DFT results

Calculations on the C40 VSi2(0001) / 7 atomic planes of N-terminated rock-salt TiN(111) / C40 VSi2(0001) junction (lowest layer named first, shared in-plane supercell holding 3:7:3 surface cells, peak strain 0.6%, angle between close-packed rows across the lower interface 18°, across the upper 18°) with DFT-r2SCAN (remark: this method missed its lab check; an idealized interface; a lower structure may exist) yield a work of adhesion between the TiN and the upper VSi₂ of 2.65 J m⁻². With DFT-r2SCAN, we obtain for the bcc Mo(001) / bcc W(001) junction (listed from the bottom up, strained by up to 0.3%, close-packed rows parallel) (remark: this method missed its lab check; an idealized interface; it has moments that may be an artifact) a work of adhesion between lower molybdenum and upper tungsten of 7.59 J m⁻². With RPBE, we obtain for the D513 Ni2Al3(11-20) / 7 atomic planes of Ta-terminated rock-salt TaN(111) / D513 Ni2Al3(11-20) junction (ordered bottom → top, 4:16:4 lateral supercell, strained ≤2.1%, close-packed directions in parallel) (remark: the same calculation in r2SCAN missed its lab check; an idealized interface) a work of adhesion between the TaN and the upper Ni₂Al₃ of 3.40 J m⁻². With DFT-PBEsol, we obtain for the bcc W(110) / CsCl-type IrAl(110) junction (listed from the bottom up, matched at 4:2 surface cells, strained by up to 2.9%, close-packed rows parallel) (remark: the same calculation in r2SCAN missed its lab check; an idealized interface) a Wa for IrAl over W of 5.22 J m⁻². Calculations on the fcc Cu(001) / Al-terminated L12 Al3Sc(001) junction (listed from the bottom up, matched at 13:5 surface cells, strained by up to 0.1%, each crystal's close-packed rows turned from the last one's by 15°) with DFT-PBEsol (remark: the same calculation in r2SCAN missed its lab check; an idealized interface) yield a Wa for Al₃Sc over Cu of 2.91 J m⁻². Calculations on the hcp Ru(0001) / 7 atomic planes of Ta-terminated rock-salt TaN(111) / hcp Ru(0001) junction (lowest layer named first, shared in-plane supercell holding 4:3:4 surface cells, peak strain 0.3%, angle between close-packed rows across the lower interface 30°, across the upper 30°) with DFT-r2SCAN (remark: this method missed its lab check; an idealized interface) yield an adhesion energy between the TaN and the upper Ru of 5.86 J m⁻². With RPBE, we obtain for the MnP-type NiSi(010) / Ti-terminated rock-salt TiN(111) (7 atomic planes) / MnP-type NiSi(010) junction (lowest layer named first, shared in-plane supercell holding 4:15:4 surface cells, peak strain 3.7%, angle between close-packed rows across the lower interface 5°, across the upper 5°) (remark: the same calculation in r2SCAN missed its lab check; an idealized interface) a work of adhesion between the TiN and the upper NiSi of 3.58 J m⁻². With RPBE, we obtain for the MnP-type PtSi(010) / 4 atomic planes of hcp Ru(0001) / MnP-type PtSi(010) junction (lowest layer named first, shared in-plane supercell holding 3:16:3 surface cells, peak strain 3.1%, angle between close-packed rows across the lower interface 8°, across the upper 8°) (remark: the same calculation in r2SCAN missed its lab check; an idealized interface; a lower structure may exist) a Wa(Ru/top PtSi) of 2.79 J m⁻². With DFT-r2SCAN, we obtain for hcp Ru(0001) capped with CsCl-type OsSi(110) (stacking listed from the bottom, 15:8 coincidence supercell, up to 1.2% strain, close-packed rows aligned) (remark: this method missed its lab check; an idealized interface) a Wa for OsSi over Ru of 4.26 J m⁻². Calculations on the fcc Ir(111) / fcc Al(111) junction (listed from the bottom up, strained by up to 1.9%, close-packed rows parallel) with DFT-r2SCAN (remark: this method missed its lab check; an idealized interface) yield a work of adhesion between lower iridium and upper aluminum of 5.15 J m⁻². Calculations on the bcc W(110) / fcc Ir(111) junction (listed from the bottom up, matched at 14:15 surface cells, strained by up to 1.4%, each crystal's close-packed rows turned from the last one's by 11°) with DFT-r2SCAN (remark: this method missed its lab check; an idealized interface) yield a work of adhesion between lower tungsten and upper iridium of 5.54 J m⁻². With RPBE, we obtain for the C11b MoSi2(110) / 4 atomic planes of bcc Mo(110) / C11b MoSi2(110) junction (lowest layer named first, shared in-plane supercell holding 4:10:4 surface cells, peak strain 0.9%, angle between close-packed rows across the lower interface 4°, across the upper 4°) (remark: the same calculation in r2SCAN missed its lab check; an idealized interface) a Wa(Mo/top MoSi₂) of 3.75 J m⁻².